1. SnO2(0001) surface (P3_221), t_film = 12.5 Å: r2SCAN+rVV10 ionization energy 7.43 eV; vs lab value: SnO2 (P42/mnm): ionisation energy = 8.6 eV
2. BiSbSeTe2 (R3m), 2D sheet, 1 layer thick: PBE+D3(BJ) (remark: doubtful) ionization energy 5.14 eV
3. gamma-GaSe (R3m), 2D sheet, thickness of 2 layers: r2SCAN+D3(BJ) ionization energy 5.71 eV; vs lab value: GaSe (phase not stated): ionisation energy = 5.4 eV
4. GaAl2PAs2(010) surface (Imm2), t_film = 12.0 Å: PBE+D3(BJ) ionization energy 5.34 eV
5. LiCuO(110) surface (I4/mmm), t_film = 18.1 Å: RPBE ionization energy 3.82 eV
6. PbSn4Te5(110) surface (I4/mmm), t_film = 12.9 Å: HSE06 ionization energy 4.38 eV
7. GeSi2 (C2/m), (100) surface, 11.7 Å film, hydrogen-capped: HSE06 ionization energy 4.99 eV
8. GaAlNAs (P3m1), (11-20) surface, 8.8 Å film: r2SCAN ionization energy 4.77 eV